Computed values

r²SCAN run on NaClO₄·H₂O in C2/c, #15 finished: energy above hull (E_hull) = 46 meV/atom, cohesive energy Ec = 3.14 eV per atom, ρ = 2.15 g/cm3 [experiment: density 2020 kg/m³ (298 K)]
r2SCAN+rVV10 run on C₁₀H₁₀Br₂Cu₂N₂ in P1̄, #2 finished: energy above hull (E_hull) = 198 meV/atom, cohesive energy Ec = 4.77 eV per atom, ρ = 2.69 g/cm3